r²SCAN with the gap of HSE06, with independent particles run on ordered Ba0.5Sr0.5C2 in Cmmm finished: k (film, λ = 193 nm) = 0.50, thin-film refractive index (n) at λ = 193 nm = 2.13
r²SCAN+U with the gap of HSE06, with independent particles run on tetragonal zircon BiO4V in I4_1/amd finished: k (film, λ = 193 nm) = 1.21, thin-film refractive index (n) at λ = 193 nm = 2.85
r²SCAN+rVV10 with the gap of HSE06, with independent particles run on valentinite (O3Sb2) finished: k (film, λ = 193 nm) = 1.32, thin-film refractive index (n) at λ = 193 nm = 2.31
r²SCAN, with independent particles run on Al3Ru in I4/mmm finished: k (film, λ = 193 nm) = 2.75, thin-film refractive index (n) at λ = 193 nm = 1.84, thickness needed to block 193 nm light to OD 3 = 38 nm
r²SCAN, with independent particles run on BaPtSrZn in R3m finished: k (film, λ = 193 nm) = 0.94, thin-film refractive index (n) at λ = 193 nm = 1.04
r²SCAN+rVV10, with independent particles run on AgB3Re2 in P-3m1 finished: k (film, λ = 193 nm) = 2.14, thin-film refractive index (n) at λ = 193 nm = 2.02, thickness needed to block 193 nm light to OD 3 = 49 nm
r²SCAN with the gap of HSE06, with independent particles run on GeOS in I2_12_12_1 finished: k (film, λ = 193 nm) = 1.02, thin-film refractive index (n) at λ = 193 nm = 2.22
r²SCAN with the gap of HSE06, with independent particles run on MgO3Pd in R3c finished: k (film, λ = 193 nm) = 1.75, thin-film refractive index (n) at λ = 193 nm = 0.79
r²SCAN+rVV10 with the gap of HSE06, with independent particles run on As2O2S in P1 finished: k (film, λ = 193 nm) = 1.19, thin-film refractive index (n) at λ = 193 nm = 2.20
r²SCAN with the gap of HSE06, with independent particles run on CdZn2WN4 in Pmn21 finished: k (film, λ = 193 nm) = 1.35, thin-film refractive index (n) at λ = 193 nm = 2.68
r²SCAN, with independent particles run on CoPRuSi in Pmn2_1 finished: k (film, λ = 193 nm) = 2.49, thin-film refractive index (n) at λ = 193 nm = 2.70
r²SCAN with the gap of HSE06, with independent particles run on Ba4Ge2MgN6 in Fddd finished: k (film, λ = 193 nm) = 1.28, thin-film refractive index (n) at λ = 193 nm = 2.21
r²SCAN, with independent particles run on MnNi2S3 in Imm2 finished: k (film, λ = 193 nm) = 1.09, thin-film refractive index (n) at λ = 193 nm = 2.00
r²SCAN+rVV10 with the gap of HSE06, with independent particles run on AsHgO2 in P2_1/c finished: k (film, λ = 193 nm) = 1.58, thin-film refractive index (n) at λ = 193 nm = 1.98
r²SCAN with the gap of HSE06, with independent particles run on GeMnN2 in Pna2_1 finished: k (film, λ = 193 nm) = 0.76, thin-film refractive index (n) at λ = 193 nm = 2.37
r²SCAN with the gap of HSE06, with independent particles run on CsPt2S3 in R-3m finished: k (film, λ = 193 nm) = 1.11, thin-film refractive index (n) at λ = 193 nm = 2.18
r²SCAN with the gap of HSE06, with independent particles run on As2Cl2Zn in R-3m finished: k (film, λ = 193 nm) = 1.39, thin-film refractive index (n) at λ = 193 nm = 2.10
r²SCAN+rVV10 with the gap of HSE06, with independent particles run on InO6Sb3 in Ia-3 finished: k (film, λ = 193 nm) = 0.92, thin-film refractive index (n) at λ = 193 nm = 2.22
r²SCAN+rVV10, with independent particles run on BGa2Ir6 in Fm-3m finished: k (film, λ = 193 nm) = 2.00, thin-film refractive index (n) at λ = 193 nm = 2.11, thickness needed to block 193 nm light to OD 3 = 52 nm
r²SCAN+rVV10, with independent particles run on Hf5Se8 in C2/m finished: k (film, λ = 193 nm) = 1.78, thin-film refractive index (n) at λ = 193 nm = 2.50, thickness needed to block 193 nm light to OD 3 = 58 nm
r²SCAN+U with the gap of HSE06, with independent particles run on Ni4Nb2O9 in P-3c1 finished: k (film, λ = 193 nm) = 1.13, thin-film refractive index (n) at λ = 193 nm = 2.29
r²SCAN, with independent particles run on NTaW in P4/nmm finished: k (film, λ = 193 nm) = 2.62, thin-film refractive index (n) at λ = 193 nm = 2.45, thickness needed to block 193 nm light to OD 3 = 39 nm
r²SCAN+rVV10 with the gap of HSE06, with independent particles run on In4N6SnZn in P2_1 finished: k (film, λ = 193 nm) = 1.20, thin-film refractive index (n) at λ = 193 nm = 2.18
r²SCAN, with independent particles run on Co3Ru in P-6m2 finished: k (film, λ = 193 nm) = 2.02, thin-film refractive index (n) at λ = 193 nm = 1.16, thickness needed to block 193 nm light to OD 3 = 55 nm
r²SCAN with the gap of HSE06, with independent particles run on AgBrCl2Tl2 in Cmmm finished: k (film, λ = 193 nm) = 1.37, thin-film refractive index (n) at λ = 193 nm = 2.00
r²SCAN with the gap of HSE06, with independent particles run on MnNi2S2Se in P6_3/mmc finished: k (film, λ = 193 nm) = 1.42, thin-film refractive index (n) at λ = 193 nm = 2.26
r²SCAN+U with the gap of HSE06, with independent particles run on AlO6VW in P4_2nm finished: k (film, λ = 193 nm) = 1.41, thin-film refractive index (n) at λ = 193 nm = 1.95
r²SCAN, with independent particles run on CaWB4 in Pbam finished: k (film, λ = 193 nm) = 1.73, thin-film refractive index (n) at λ = 193 nm = 2.04, thickness needed to block 193 nm light to OD 3 = 61 nm
r²SCAN with the gap of HSE06, with independent particles run on RbTaO3 in R3m finished: k (film, λ = 193 nm) = 1.17, thin-film refractive index (n) at λ = 193 nm = 2.35
r²SCAN with the gap of HSE06, with independent particles run on Ca3O6Pd2 in C2/c finished: k (film, λ = 193 nm) = 1.06, thin-film refractive index (n) at λ = 193 nm = 2.26
r²SCAN+rVV10, with independent particles run on In2IrPd in P4/mmm finished: k (film, λ = 193 nm) = 2.19, thin-film refractive index (n) at λ = 193 nm = 2.04, thickness needed to block 193 nm light to OD 3 = 48 nm
r²SCAN, with independent particles run on Al3Hf2Ir in P2_1/m finished: k (film, λ = 193 nm) = 2.44, thin-film refractive index (n) at λ = 193 nm = 1.62, thickness needed to block 193 nm light to OD 3 = 44 nm